Calculations on a surface Ta atom (bonded to 5 N, and to O of the adsorbate; 0.5 Å below the adsorbate-free surface's top heavy atom; one of 2 alike) beside intact adsorbed O2 on distorted form of the adsorbate-free c-TaN(100) surface (surface coverage 0.65 nm⁻²) with RPBE ΔSCF on r²SCAN+rVV10 geometries (remark: its lab check passed, but had no case like this; the thin slab distorts; the surface is metastable, as it has a lower form; the slab is probably too thin, so it may be 0.4 eV off; its calibration, in a metal, may not carry over; at best metastable, as a reacted form is lower) yield a core-level Ta 4f7/2 binding energy (from the Fermi level, calibrated to one measured line) of 23.76 eV.